Simulation summary

Crystal & Space group & Case & Functional & Work of adhesion to Al(111) by r2SCAN+rVV10 [J/m²] \\
\hline
Ti6SnO & P63/m & partner: Al(111) & r2SCAN+rVV10 & 3.41 \\